DFT results

Compound  Symmetry  Case  Functional  Remark  Result
Ge2AlTaO6  No. 166  -  GGA-PBEsol  -  volume per atom 11.8 Å³ per atom
Mg2Er  Fd-3m  -  HSE06 hybrid DFT  -  magnetic moment 1.13 μB/atom
NbNi2Cu  No. 123  -  GGA-PBEsol  -  K_0 200 GPa
ordered In0.4Al0.6P  No. 119  P = 3 GPa  GFN1-xTB (tight binding)  -  min. optical phonon freq. at Γ (imag. as negative) 43.46 cm^-1
SrCaZn2Cl8  No. 82  +1.8% [001]/[110] shear strain  GGA-PBEsol  -  static k value 9.5
chalcopyrite AuInTe2  -  -  MACE-MPA-0 (machine-learned potential)  -  min. optical phonon freq. at Γ (imag. as negative) 21.42 cm^-1
NiAu4Ag  P4/mmm  +1.5% shear strain between [100] and [001]  AM05  -  electronic density of states near the Fermi level (within about 0.2 eV) 0.482 states/eV per atom
Ta3NbW2Mo2  No. 25  -  PET-OMat-S (machine-learned potential)  -  Hill-averaged shear modulus G_H 61.47 GPa; E_Hill 169.1 GPa; ν (Hill average) 0.376; v_L (polycrystal) 4.598 km/s; transverse sound velocity v_t of the polycrystalline aggregate 2.051 km/s; Θ_D (elastic) 268.1 K
Ti2Os3P2  No. 160  -  GGA-PBEsol  -  min. optical phonon freq. at Γ (imag. as negative) 101.9 cm^-1
Hf2MnRu  No. 225  -  DFT-LDA  -  magnetic moment 0.06 μB/atom
TaHfMoRh  No. 99  -  r2SCAN meta-GGA  -  calculated E_gap 0.00 eV
CsNaOsO4  I-4  -  GGA-PBEsol  without LO-TO splitting  maximum zone-center phonon frequency (no LO-TO splitting) 888 cm^-1